α-cristobalite SiO2(101) with 4.9 single silanols per nm², reaction O-Sn(NMe2)3* → O-SnH(NMe2)2* + MeN=CH2 (β-hydride elimination; following O-H* + Sn(NMe2)4 → O-Sn(NMe2)3* + HNMe2; the grafted Sn is bonded to one O of the surface), 1.63 nm² cell
functional: transition-state theory on r²SCAN+rVV10
remark: not checked against measurements
log10 of the rate constant in s⁻¹ at 100 °C: -14.1
log10 of the rate constant in s⁻¹ at 200 °C: -8.4
log10 of the rate constant in s⁻¹ at 300 °C: -4.6
log10 of the rate constant in s⁻¹ at 400 °C: -2.0

Si0.5Ge0.5(100)-(2×1), with one H on each dimer atom, etch step (*Si)SiH3 + *Ge-H → *Si + *Ge + SiH4(g) (SiH4 leaving, with a neighbour's H; once the site has reacted with 2 H2), at the Si that starts bonded to H at 1.48, H at 1.48, H at 1.49 and Si at 2.35 Å, whose 2.35 Å bond breaks, 1.22 nm² cell
functional: transition-state theory on rev-vdW-DF2//r²SCAN+rVV10
remark: r2SCAN+rVV10 missed its lab check on barriers; one random arrangement of the alloy
log10(k/s⁻¹) for barrier crossing at 25 °C: -9.2
log10(k/s⁻¹) for barrier crossing at 250 °C: 1.0
log10(k/s⁻¹) for barrier crossing at 600 °C: 6.5

NH₂/NH-terminated β-Si₃N₄(0001) (6.0 and 6.0 nm⁻², respectively), etch step (*N)SiF3 + H2O(g) + H2O(g) → *NH + H2O(g) + SiF3(OH)(g) (H2O breaking the last Si-N back bond, with a second H2O as the proton's relay; once the site has reacted with 2 HF; the site also has a dative bond), 1.50 nm² surface cell
functional: transition-state theory on ωB97M-V//r²SCAN+rVV10
remark: r2SCAN+rVV10 missed its lab check on barriers; a higher saddle may lie on the way; other bonds change too; the reference surface relaxed to a lower form
log10 of the surface reaction rate constant in s⁻¹ at 25 °C, from the adsorbed state: -7.5
log10 of the surface reaction rate constant in s⁻¹ at 250 °C, from the adsorbed state: 0.0
log10 of the surface reaction rate constant in s⁻¹ at 600 °C, from the adsorbed state: 3.9

Si(100)-(2×1), with one H on each dimer atom, etch step (*Si)2(*SiH)SiH + H2O(g) + NH3(g) → (*Si)2(*SiH)Si(OH) + H2(g) + NH3(g) (H2O replacing H, with NH3 as the proton's relay), 1.18 nm² cell
functional: transition-state theory on ωB97M-V//r²SCAN+rVV10 with a CCSD(T) cluster correction
remark: r2SCAN+rVV10 missed its lab check on barriers; the saddle may be that of another motion
log10 of the surface reaction rate constant in s⁻¹ at 25 °C, from the adsorbed state: -5.9
log10 of the surface reaction rate constant in s⁻¹ at 250 °C, from the adsorbed state: 1.1
log10 of the surface reaction rate constant in s⁻¹ at 600 °C, from the adsorbed state: 4.7

adsorbate-free Ti(0001), reaction MoCl5 → MoCl4* + Cl* (dissociative adsorption), 1.19 nm² surface cell
functional: transition-state theory on r²SCAN+rVV10
remark: this method missed its lab check on barriers; r2SCAN+rVV10's magnetism here may be an artefact
log10 of the surface reaction rate constant in s⁻¹, starting from the adsorbed state, at 100 °C: 11.0
log10 of the surface reaction rate constant in s⁻¹, starting from the adsorbed state, at 200 °C: 11.3
log10 of the surface reaction rate constant in s⁻¹, starting from the adsorbed state, at 300 °C: 11.5
log10 of the surface reaction rate constant in s⁻¹, starting from the adsorbed state, at 400 °C: 11.7

otherwise H-terminated 4H-SiC(0001) with bilayer steps, reaction SiH3* → SiH2* + H* (decomposition of an adsorbed fragment; the group's H moves to a surface C atom that is two bonds from its site) at two neighbouring atoms of a step's edge (C-SiH3 and bare C), 2.62 nm² surface cell
functional: transition-state theory on ωB97M-V//r²SCAN+rVV10
remark: r2SCAN+rVV10 missed its lab check on barriers
log10 of the rate constant in s⁻¹ at 1100 °C: 10.1
log10 of the rate constant in s⁻¹ at 1350 °C: 10.6
log10 of the rate constant in s⁻¹ at 1600 °C: 10.9

OH-terminated α-Al₂O₃(0001) with a bridging-OH coverage of 15.3 per nm², reaction O-AlMe(OiPr)* → O-AlMe(OH)* + MeCH=CH2 (alkene elimination; following O-H* + AlMe2(OiPr) → O-AlMe(OiPr)* + CH4; the grafted Al is bonded to one O and one OH of the surface), 1.37 nm² surface cell
functional: transition-state theory on r²SCAN+rVV10
remark: not checked against measurements
log10 of the rate constant in s⁻¹ at 100 °C: -14.5
log10 of the rate constant in s⁻¹ at 200 °C: -8.7
log10 of the rate constant in s⁻¹ at 300 °C: -5.0
log10 of the rate constant in s⁻¹ at 400 °C: -2.3

hydroxylated monoclinic HfO2(-111), with 2.3 terminal OH and 2.3 bridging OH per nm², reaction O-H* + O-Hf(C5H5)(NMe2)2* → (O)2Hf(C5H5)(NMe2)* + HNMe2 (later ligand exchange; following O-H* + HfCp(NMe2)3 → O-Hf(C5H5)(NMe2)2* + HNMe2; the grafted Hf is bonded to two O of the surface), 1.31 nm² cell
functional: transition-state theory on ωB97M-V//r²SCAN+rVV10
remark: r2SCAN+rVV10 missed its lab check on barriers; a higher saddle may lie on the way
log10 of the rate constant in s⁻¹ at 100 °C: 0.5
log10 of the rate constant in s⁻¹ at 200 °C: 3.2
log10 of the rate constant in s⁻¹ at 300 °C: 5.1
log10 of the rate constant in s⁻¹ at 400 °C: 6.3